Simulation summary

RPBE run on Y2In (P63/mmc), (11-20) surface finished: ΔE_OH* (RPBE) = -2.56 eV, ΔE_OOH* (RPBE) = 2.00 eV, RPBE adsorption energy difference (OH minus OOH) = -4.558 eV
RPBE run on Pd5B (P21/c), (010) surface finished: ΔE_OH* (RPBE) = -0.14 eV
RPBE run on Ta10Al6B (P-31m) (remark: −1.93 eV on another face) finished: ΔE_OH* (RPBE) = -1.192 eV
RPBE run on Nd3Cu2Ga3 (Cmcm), (010) surface, slab: large finished: ΔE_OH* (RPBE) = -1.58 eV
RPBE run on Sr4IrZn3 (Pmm2, No. 25), (001) face finished: ΔE_OH* (RPBE) = -1.62 eV, E_ads(Cl) from RPBE = -2.55 eV, RPBE adsorption energy of Cl relative to that of OH = -0.924 eV
RPBE run on Ag3CdIn (P21/m), (10-3) surface, slab: large (remark: relaxed again to a volume 9% larger than its try's) finished: ΔE_OH* (RPBE) = 0.45 eV, ΔE_OOH* (RPBE) = 3.85 eV, RPBE adsorption energy difference (OH minus OOH) = -3.396 eV
RPBE run on stannite-type Cu2CdSnS4, (001) face (remark: relaxed again to a volume 9% larger than its try's) finished: ΔE_OH* (RPBE) = 1.47 eV, ΔE_OOH* (RPBE) = 4.48 eV, RPBE adsorption energy difference (OH minus OOH) = -3.011 eV
RPBE run on ZrNi4Sn (F-43m, No. 216), (111) face finished: ΔE_OH* (RPBE) = -0.32 eV, E_ads(Cl) from RPBE = -1.40 eV, RPBE adsorption energy of Cl relative to that of OH = -1.086 eV